{"formula": "LiInSi2O6 clinopyroxene", "xc": "r²SCAN", "formation energy from the elements [eV per atom]": -2.7}